First-principles data

Zn2SnO4 (P4122) with 6.25% Cl substitution for O (3.1×10²¹ cm⁻³) (periodic array of neutral dopants, site beside 3 Zn and 1 Sn, at the undoped r2SCAN lattice, no spin-orbit coupling) was studied in LAK on r²SCAN geometries (remark: not checked against measurements), where its Fermi level above the conduction band edge (undoped host with as many electrons in jellium) equals 1.916 eV.